First-principles data

formula & symmetry & method & result \\
\hline
K2Zn3(SeO3)4 & #15 & r²SCAN & EFG tensor eigenvalue V_zz for K 1.41 ×10²¹ V/m²; K-site field-gradient asymmetry parameter 0.20; absolute value of eQV_zz/h at the potassium nucleus 2.05 MHz; highest K NQR frequency 1.03 MHz \\
Sc2Ge & #129 & r²SCAN & EFG tensor eigenvalue V_zz for Ge -0.70 ×10²¹ V/m²; Ge-site field-gradient asymmetry parameter 0.00; absolute value of eQV_zz/h at the germanium nucleus 3.31 MHz; highest Ge NQR frequency 0.551 MHz \\
Cs3YAc2S6 & #12 & r2SCAN+rVV10 & EFG tensor eigenvalue V_zz for Y 1.63 ×10²¹ V/m²; Y-site field-gradient asymmetry parameter 0.14; EFG tensor eigenvalue V_zz for Ac 18.1 ×10²¹ V/m²; Ac-site field-gradient asymmetry parameter 0.03 \\
ScFeRh4Al2 & #123 & r²SCAN & EFG tensor eigenvalue V_zz for Rh 2.44 ×10²¹ V/m²; Rh-site field-gradient asymmetry parameter 0.36 \\